Computed values

FeAgAl2 in P4/mmm, no. 123 by r2SCAN meta-GGA -> Al quadrupolar coupling constant CQ (absolute value) 3.14 MHz, highest zero-field quadrupole resonance frequency of the Al nuclei 0.943 MHz
NaCaLaCl6 in P-31c by r2SCAN+rVV10 -> Ca quadrupolar coupling constant CQ (absolute value) 0.634 MHz, highest zero-field quadrupole resonance frequency of the Ca nuclei 0.136 MHz, principal component of the electric field gradient at the lanthanum site 6.04 ×10²¹ V/m², EFG asymmetry (La) 0.00, La quadrupolar coupling constant CQ (absolute value) 30.1 MHz, highest zero-field quadrupole resonance frequency of the La nuclei 6.45 MHz
LaScSb in I4/mmm by r2SCAN+rVV10 -> Sc quadrupolar coupling constant CQ (absolute value) 9.08 MHz, highest zero-field quadrupole resonance frequency of the Sc nuclei 1.92 MHz, principal component of the electric field gradient at the antimony site 1.68 ×10²¹ V/m², EFG asymmetry (Sb) 0.00, Sb quadrupolar coupling constant CQ (absolute value) 22.0 MHz, highest zero-field quadrupole resonance frequency of the Sb nuclei 6.61 MHz
HoRu4B4 in I4_1/acd, no. 142 by r2SCAN meta-GGA -> B quadrupolar coupling constant CQ (absolute value) 0.420 MHz, highest zero-field quadrupole resonance frequency of the B nuclei 0.232 MHz
Cu2MnSnSe2S2 in C2, no. 5 by r2SCAN meta-GGA -> Mn quadrupolar coupling constant CQ (absolute value) 11.2 MHz, highest zero-field quadrupole resonance frequency of the Mn nuclei 3.13 MHz, principal component of the electric field gradient at the tin site -1.66 ×10²¹ V/m², EFG asymmetry (Sn) 0.81, principal component of the electric field gradient at the selenium site 27.2 ×10²¹ V/m², EFG asymmetry (Se) 0.04
Hf2ZnIn in P4/mmm, no. 123 by r2SCAN meta-GGA -> Zn quadrupolar coupling constant CQ (absolute value) 15.1 MHz, highest zero-field quadrupole resonance frequency of the Zn nuclei 4.54 MHz, principal component of the electric field gradient at the indium site -11.0 ×10²¹ V/m², EFG asymmetry (In) 0.00, In quadrupolar coupling constant CQ (absolute value) 206 MHz, highest zero-field quadrupole resonance frequency of the In nuclei 34.3 MHz
Cs2MgTe2 in Ibam, no. 72 by r2SCAN+rVV10 -> Mg quadrupolar coupling constant CQ (absolute value) 2.02 MHz, highest zero-field quadrupole resonance frequency of the Mg nuclei 0.591 MHz, principal component of the electric field gradient at the tellurium site -9.54 ×10²¹ V/m², EFG asymmetry (Te) 0.04
C4H8Cl2CoO2 in C2/c, no. 15 by r2SCAN+rVV10 -> O quadrupolar coupling constant CQ (absolute value) 11.8 MHz, highest zero-field quadrupole resonance frequency of the O nuclei 3.31 MHz, principal component of the electric field gradient at the chlorine site -7.83 ×10²¹ V/m², EFG asymmetry (Cl) 0.32, Cl quadrupolar coupling constant CQ (absolute value) 15.5 MHz, highest zero-field quadrupole resonance frequency of the Cl nuclei 7.87 MHz
BaGdI4 in C2/c, no. 15 by r2SCAN+rVV10 -> Gd quadrupolar coupling constant CQ (absolute value) 493 MHz, highest zero-field quadrupole resonance frequency of the Gd nuclei 247 MHz
Ac2AsH2Cl in P-3m1, no. 164 by r2SCAN meta-GGA -> Cl quadrupolar coupling constant CQ (absolute value) 2.44 MHz, highest zero-field quadrupole resonance frequency of the Cl nuclei 1.22 MHz
Cs5Am2S4ICl8 in Immm, no. 71 by r2SCAN+rVV10 -> I quadrupolar coupling constant CQ (absolute value) 38.5 MHz, highest zero-field quadrupole resonance frequency of the I nuclei 10.2 MHz
Cs2ReI2Br4 in I4/mmm, no. 139 by r2SCAN+rVV10 -> Re quadrupolar coupling constant CQ (absolute value) 156 MHz, highest zero-field quadrupole resonance frequency of the Re nuclei 46.8 MHz, principal component of the electric field gradient at the iodine site 50.2 ×10²¹ V/m², EFG asymmetry (I) 0.00, I quadrupolar coupling constant CQ (absolute value) 835 MHz, highest zero-field quadrupole resonance frequency of the I nuclei 251 MHz
La4Cu2N in I4/mmm by r2SCAN meta-GGA -> N quadrupolar coupling constant CQ (absolute value) 0.852 MHz, highest zero-field quadrupole resonance frequency of the N nuclei 0.639 MHz
CaLaMnMoO6 in Pc by r2SCAN+U -> La quadrupolar coupling constant CQ (absolute value) 60.3 MHz, highest zero-field quadrupole resonance frequency of the La nuclei 12.9 MHz, principal component of the electric field gradient at the manganese site 3.28 ×10²¹ V/m², EFG asymmetry (Mn) 0.36, Mn quadrupolar coupling constant CQ (absolute value) 26.1 MHz, highest zero-field quadrupole resonance frequency of the Mn nuclei 7.65 MHz
TbBi2O4I in P4/mmm, no. 123 by r2SCAN meta-GGA -> O quadrupolar coupling constant CQ (absolute value) 4.17 MHz, highest zero-field quadrupole resonance frequency of the O nuclei 1.14 MHz, principal component of the electric field gradient at the iodine site 13.4 ×10²¹ V/m², EFG asymmetry (I) 0.00, I quadrupolar coupling constant CQ (absolute value) 223 MHz, highest zero-field quadrupole resonance frequency of the I nuclei 66.8 MHz
MnSn2SbTe5 in Cmc2_1, no. 36 by r2SCAN+rVV10 -> Sb quadrupolar coupling constant CQ (absolute value) 182 MHz, highest zero-field quadrupole resonance frequency of the Sb nuclei 54.7 MHz
Rb2CuCrS4 in Fddd, no. 70 by r2SCAN+rVV10 -> Cu quadrupolar coupling constant CQ (absolute value) 16.0 MHz, highest zero-field quadrupole resonance frequency of the Cu nuclei 8.04 MHz, principal component of the electric field gradient at the chromium site -1.41 ×10²¹ V/m², EFG asymmetry (Cr) 0.61, Cr quadrupolar coupling constant CQ (absolute value) 5.12 MHz, highest zero-field quadrupole resonance frequency of the Cr nuclei 2.71 MHz
C26H34N8NiO6S2 in P-1 by r2SCAN+rVV10 -> S quadrupolar coupling constant CQ (absolute value) 35.7 MHz, highest zero-field quadrupole resonance frequency of the S nuclei 17.9 MHz
BaLa2Zn6 in P6/mmm, no. 191 by r2SCAN meta-GGA -> La quadrupolar coupling constant CQ (absolute value) 3.74 MHz, highest zero-field quadrupole resonance frequency of the La nuclei 0.802 MHz, principal component of the electric field gradient at the zinc site 8.25 ×10²¹ V/m², EFG asymmetry (Zn) 0.31, Zn quadrupolar coupling constant CQ (absolute value) 24.3 MHz, highest zero-field quadrupole resonance frequency of the Zn nuclei 7.16 MHz
Na2HgOBr2 in Cmcm, no. 63 by r2SCAN+rVV10 -> O quadrupolar coupling constant CQ (absolute value) 7.74 MHz, highest zero-field quadrupole resonance frequency of the O nuclei 2.27 MHz, principal component of the electric field gradient at the bromine site -4.02 ×10²¹ V/m², EFG asymmetry (Br) 0.20, Br quadrupolar coupling constant CQ (absolute value) 30.0 MHz, highest zero-field quadrupole resonance frequency of the Br nuclei 15.1 MHz
V4CrGa in C2/m, no. 12 by r2SCAN meta-GGA -> Ga quadrupolar coupling constant CQ (absolute value) 4.20 MHz, highest zero-field quadrupole resonance frequency of the Ga nuclei 2.17 MHz
CaCrSi4O10 in P4/ncc by r2SCAN+U -> Cr quadrupolar coupling constant CQ (absolute value) 22.6 MHz, highest zero-field quadrupole resonance frequency of the Cr nuclei 11.3 MHz, principal component of the electric field gradient at the silicon site -3.02 ×10²¹ V/m², EFG asymmetry (Si) 0.31
LaCu3Al2 in Cmmm, no. 65 by r2SCAN meta-GGA -> Al quadrupolar coupling constant CQ (absolute value) 1.69 MHz, highest zero-field quadrupole resonance frequency of the Al nuclei 0.475 MHz
LaMnNiP2 in I-4m2, no. 119 by r2SCAN meta-GGA -> Mn quadrupolar coupling constant CQ (absolute value) 20.0 MHz, highest zero-field quadrupole resonance frequency of the Mn nuclei 5.99 MHz, principal component of the electric field gradient at the nickel site 2.45 ×10²¹ V/m², EFG asymmetry (Ni) 0.00, Ni quadrupolar coupling constant CQ (absolute value) 9.61 MHz, highest zero-field quadrupole resonance frequency of the Ni nuclei 4.81 MHz